Computed values

Formula; Case; Functional; Remark; γ_surf (mean of both faces, relative to the crystal and free HF and H2O at 0 K) [J m⁻²]; ΔE vs. bulk m-phase (P21/c) and free HF and H2O at 0 K [meV per cation]; Substitution energy per O replaced with 2 F, relative to the clean slab, with HF as reactant and H2O as by-product (negative if exothermic) [eV]; Unsigned vacuum potential jump ΔV_vac between opposite faces [eV]; Δ(E_vac − E_VBM) relative to the bare film (bulk VBM, mean of the two faces) [eV]
free-standing ZrO2 slab (parent phase: monoclinic P21/c, orientation: (001), cation layers: 8); 2 × (O → 2 F) per face per cell, cell area 27 Å²; r2SCAN+rVV10; not checked against measurements; -0.97; -203.4; -2.349; 0.00; 1.74